gas-phase dissociative ionization e⁻ + MoCp2F2 → MoCp2F + F⁺ + 2 e⁻ / r2SCAN-D4//ωB97X-D3(BJ) (remark: not checked against measurements) / 0 K thermochemical threshold energy 21.66 eV
F2 adsorbed on the clean anatase TiO2(101) surface, coverage 0.86 per nm², intact / r2SCAN+rVV10 (remark: at best metastable, as a reacted form is lower in r2SCAN+rVV10) / net Bader charge of the adsorbate -0.09 e / shift in the local vacuum level above the surface upon adsorption -0.01 eV
ligand exchange between [VO2(OH)2]⁻ and H3PO4 yielding [VO2(H2PO4)(OH)]⁻ and H2O in aqueous solution, ligand, in any protonation state: phosphate / ωB97M-V/SMD//B3LYP-D4 with 12 explicit outer waters (remark: not checked against measurements, and ωB97M-V/SMD's mean absolute error on binding constants is 1.8 log units) / log10(K_eq) at T = 25 °C 3.5 / standard Gibbs free energy of reaction at 25 °C -19.7 kJ mol⁻¹
OH-terminated amorphous Al2O3 (7.2 OH nm⁻²), surface Al atom (bonded to 5 O; 1.4 Å below the surface's top heavy atom) / r2SCAN ΔSCF on r2SCAN+rVV10 geometries (remark: one small patch, and a learned potential made the glass; the surface is metastable, as it has a lower form; its calibration, in a metal, may not carry over) / vacuum-referenced Al 2p3/2 core-level binding energy calibrated against one experimental peak 79.40 eV
bixbyite In2O3 (space group Ia-3), N on O's site next to interstitial F, charge -1, spin 1/2, about C1 symmetry, nucleus: In with 5 O at 2.14 to 2.29 Å and 1 N at 2.18 Å, 2.18 Å from the atom with the most spin / PBEsol on HSE06 geometries (remark: a lower, rearranged state exists) / spin density integrated over the atom's Voronoi cell -0.005 electrons
N-adsorbed Cu(111) (θ = 6.1 N/nm², initially adsorbate-free surface), 0.66 nm² cell / r2SCAN+rVV10 (remark: a rebuilt layer, which a real surface needn't reach) / ⟨q_Bader⟩ before modification, surface Cu sites taking up 1 added N -0.01 e / mean Bader charge of surface Cu bonded to 1 added N, after modification 0.21 e / mean Cu–Cu back-bond length before modification, for back bonds that stay intact, surface Cu bonded to 1 of the added N 2.513 Å / avg. Cu-Cu back bond length, modified surface, intact bonds, surface Cu with 1 added N 2.552 Å
OH⁻-induced Si–Si bond breaking in water at a SiH(OH)-Si edge position of the H-passivated Si10 cage mimicking Si(100), 3 further explicit waters, etchant at 1 mol/L, associative path / ωB97M-V/SMD//B3LYP-D4 (remark: this method missed its lab check) / free energy of the product complex with respect to the isolated reactants at 25 °C -86.5 kJ mol⁻¹
FeSi-type ruthenium monosilicide (space group P213), copper in an interstitial position (Cu_i), with the pure elements as reservoirs / r2SCAN with HSE06 band edges (remark: an unsure finite-size correction; a lower state may be missing; not checked against measurements) / formation energy with the Fermi level at midgap 3.49 eV / defect charge state q (E_F at midgap) 1 e
β-Si3N4 (space group P63/m), Ir on Si's site, net spin 1 μB at charge -2 and 0 μB at charge -3, in a metastable form at charge -2 / HSE06 (remark: the spin is unsure; one vibration describes it poorly; such values missed their lab check) / Huang-Rhys parameter for charge state -2, from the relaxed geometry of charge state -3 50 / effective harmonic phonon energy of the q = -2 potential energy curve in the -2/-3 configuration coordinate diagram 26 meV / Huang-Rhys parameter for charge state -3, from the relaxed geometry of charge state -2 20 / effective harmonic phonon energy of the q = -3 potential energy curve in the -2/-3 configuration coordinate diagram 47 meV / free-to-bound emission linewidth at 0 K (hole capture in charge state -3) 0.49 eV
gaseous Ta(nPr)Cl4 / PBE0-D3(BJ) / R(Ta-C), central atom-ligand 2.135 Å / shortest Ta-Cl bond length (center to ligand) 2.266 Å / d_max(Ta-Cl), center to ligand 2.314 Å / partial charge on the central Ta from IAO population analysis 1.35 e / q_Bader(Ta), central atom 2.52 e
tungsten mononitride (space group Pm-3m), gold impurity atoms dissolved, rich limits set by the pure elements or spontaneous vacancies, ignoring other compounds / r2SCAN (remark: not checked against measurements) / equilibrium interstitial diffusion activation energy Q in the W-rich limit, measured from its lowest-energy site 4.60 eV / equilibrium interstitial diffusion activation energy Q in the N-rich limit, measured from its lowest-energy site 4.87 eV
amorphous Al2O3 on an amorphous InGaZnO4 substrate, O vacancy with added N (charge +1; 0.1 Å into the amorphous InGaZnO4 from the interface; nearest its centre are N at 0.0 Å, O at 1.5 Å and Al at 1.9 Å) in a stack / PBEsol on HSE06 geometries (remark: atoms' shifts narrowly missed their lab check; one small model of the interface; includes a wider rearrangement of the stack) / defect-induced O 1s core-level binding energy shift (initial-state approximation, single atom at 3.8 Å from the defect centre, lower-valued of 2 groups there) -0.06 eV / change in O 1s binding energy on introducing the defect (initial-state model, single atom, higher in value of 2 kinds of site 3.8 Å from the defect centre) 0.15 eV
amorphous indium gallium zinc oxide with an atomic ratio of In:Ga:Zn = 4:1:1, O atom (bonded to 3 In and 1 Zn; 2.96 Å from the defect) at interstitial H (charge -1; as H on metal; nearest metals Zn at 1.8 Å, In at 1.8 Å, In at 2.8 Å, Ga at 2.9 Å and In at 3.0 Å) / r2SCAN (remark: not checked against measurements; a learned potential made the glass; usually not the lowest form at this charge; without the cell's charged background, about 0.2 eV higher per unit of positive charge; with the core hole its sign may differ) / initial-state O 1s core-level binding energy shift relative to the O average in the defect-free film 0.00 eV / initial-state contribution to the O 1s binding energy shift, referenced to the same atom with no defect present -0.13 eV
aqueous cleavage of the Si-O bond of SiH-O at a corner of the cage Si4O6, whose other corners bear H (a cluster model of hydrogen silsesquioxane) by OH⁻, 3 further explicit waters, etchant at 1 mol/L, associative path / ωB97M-V/C-PCM//B3LYP-D4 (remark: this method missed its lab check; in ωB97M-V/SMD it lies below a neighboring minimum, so is no barrier from that side) / Gibbs free energy of TS2 (2 H transfers) relative to the separated reactants at 25 °C 24.3 kJ mol⁻¹
Pca2_1 ZrO2 (100) slab in vacuum (6 cation layers), polar axis c, at +1.5% biaxial strain, bare / r2SCAN+rVV10 (remark: not checked against measurements) / relative energy of the identically strained bulk counterpart (unstrained monoclinic P21/c bulk taken as zero) 54.9 meV per cation
O-deficient site (V_O) with added N close to the a-HfO2/a-InGa3Zn2O8 interface, 0.7 Å into the amorphous InGa3Zn2O8 from interface 1 / HSE06 (remark: one site in one model) / net magnetic moment (spin only) in charge state +4 1 μ_B / shortest bond distance from the N atom, to a neighbouring O, charge state +4 1.323 Å / net atomic charge on the N atom from IAO population analysis, charge state +4 0.01 e / Hirshfeld spin population of the most spin-polarized atom, N, charge state +4 0.55 μ_B
Cl substituting for Si at the coincidence interface of tetragonal MoSi2(110) with Ti(0001), most stable site, one solute atom per 0.71 nm², matched at 4:9 surface cells, rotated by 0.1°, Ti strained by 2.8% and 2.5% / r2SCAN (remark: an idealized interface, with no sites tried inside the Ti; a lower structure may exist; a lower, rearranged form isn't counted) / r_min(Cl–Ti) measured from the solute 2.37 Å / r_min(Cl–Mo) measured from the solute 2.47 Å / r_min(Cl–Si) measured from the solute 2.53 Å / on-site moment of the Cl solute by Hirshfeld population analysis 0.00 μ_B / Voronoi volume of the Cl solute 14.8 Å³
SiCH3(ads) on Si-terminated WSi2(112), tetragonal phase / rev-vdW-DF2 / minimum Si(ads)-Si(surf) bond distance 2.29 Å / nearest surface W distance from adsorbate Si 2.53 Å / d(C–H) in the adsorbate 1.10 Å / d(C–Si) in the adsorbate 1.88 Å
a-InGaZnO4, O atom (neighbours Ga at 1.88 Å (which has 4 O), Zn at 2.02 Å (3 O), Zn at 2.06 Å (5 O), In at 2.34 Å (3 O); 2.62 Å from the defect) at an O vacancy (charge 0; the missing O was bonded to 1 In, 1 Ga and 1 Zn; nearest metals In at 1.6 Å, Ga at 1.6 Å, Zn at 2.7 Å, Zn at 3.1 Å and Ga at 3.4 Å) / r2SCAN (remark: such values missed their lab check; a learned potential made the glass) / electric quadrupole coupling constant C_Q of the O-17 nucleus -2.07 MHz / η (EFG) 0.56
YRh2Si (space group P63/mmc) / r2SCAN / unit-cell parameter a 5.516 Å / lattice constant c 15.046 Å
SnO2 (P42/mnm) with a substitutional tungsten concentration of 1.1×10²¹ cm⁻³ (4.17% of the tin positions), periodic array of neutral dopants, at the undoped r2SCAN lattice, no spin-orbit coupling / LAK on r2SCAN geometries (remark: not checked against measurements; one dopant per cell can't show mixed charge states; dopant states pin the Fermi level, so the carrier count is an estimate) / free-electron density normalized to the dopant density (n/N_dop) 0.55
W on Nb's site in amorphous NbN, mean over sites / PBEsol on r2SCAN geometries (remark: not checked against measurements; a learned potential made the glass) / substitution energy with bulk W and bulk Nb as reference states 1.67 eV
gas-phase reaction GaH3 + H2O → GaH2(OH) + H2 / ωB97M-V//PBE0-D3(BJ) (remark: not checked against measurements) / heat of reaction at 298 K (ΔH, negative if exothermic) -51.5 kJ mol⁻¹ / free energy change ΔG for the reaction at 298 K, 1 bar -47 kJ mol⁻¹ / free energy change ΔG for the reaction at 500 K, 1 bar -45 kJ mol⁻¹ / free energy change ΔG for the reaction at 700 K, 1 bar -45 kJ mol⁻¹
monoclinic HfO2 (space group P21/c), Tc on Hf's site, in its lowest form at each charge / DD-r2SCAN (remark: the supercell may bias an open shell's anisotropy; not checked against measurements) / slope of defect formation energy vs. (001) biaxial tensile strain, charge state -1, Fermi level at VBM 9 meV/% / strain derivative of the defect formation energy under uniaxial tension along [100], charge state -1, Fermi level at the VBM -66 meV/%